Computed values

CoFe3Ir4Sr8 (R3m, no. 160), lattice fixed to that of Sr8Ir4CoPt3 by rVV10 -> magnetic moment per atom 0.61 μB per atom
Ba3Ni2O6 (I4/mmm, no. 139), (100) biaxial strain, ε∥ = -2.4%, ε⊥ = 0 by DFT-PBEsol -> magnetic moment per atom 0.14 μB per atom
Co3MoPt3Ti (P-4m2, no. 115) by DFT (r2SCAN) -> magnetic moment per atom 0.49 μB per atom
Co2GaMn (P4/mmm, no. 123), initial symmetry P4/mmm, configuration 2 by DFT-PBEsol -> magnetic moment per atom 1.02 μB per atom [experiment: Co2GaMn (L21, Fm-3m): saturation moment per atom = 1.01 μB (spontaneous magnetisation at 4.2 or 5 K)]
S8Sb3V (R-3m, no. 166), lattice fixed to that of VSb3Se8 by rev-vdW-DF2 -> magnetic moment per atom 0.03 μB per atom
LuOPV (Pmma, no. 51), biaxial ε∥ = -1%, (100) plane by HSEsol -> magnetic moment per atom 0.00 μB per atom
FeLuSi (I4/mmm, no. 139) by DFT-PBEsol -> magnetic moment per atom 0.07 μB per atom
Mn2Na2NiO6 (R3, no. 146), lattice fixed to that of NiAg2Mn2O6 by TM -> magnetic moment per atom 0.18 μB per atom
MoF3 (Pm-3m) by SCAN+rVV10 -> magnetic moment per atom 0.75 μB per atom
BaFeLaNbO6 (Cm, no. 8) by hybrid DFT (HSE06) -> magnetic moment per atom 0.40 μB per atom
Co4Mn3 (I4/mmm, no. 139) by DFT (r2SCAN) -> magnetic moment per atom 2.13 μB per atom
BaAg2IrF8 (P2/m), +1.5% biaxial strain in the (100) plane by hybrid DFT (HSE06) -> magnetic moment per atom 0.08 μB per atom
AuCu3-type Al3Pu by OFR2 -> magnetic moment per atom 0.00 μB per atom
PuSbTe (P4/nmm, no. 129) by HSE03 -> magnetic moment per atom 1.59 μB per atom
MnV5B8 (C2), -1.5% biaxial strain in the (100) plane by rVV10 -> magnetic moment per atom 0.00 μB per atom
VO (F-43m) by WC (remark: not the ground state) -> magnetic moment per atom 0.98 μB per atom